Computed values

SrCaMoO5 [P1, no. 1] by PET-OMat-S (machine-learned potential) (remark: without LO-TO splitting) => top optical phonon 749 cm⁻¹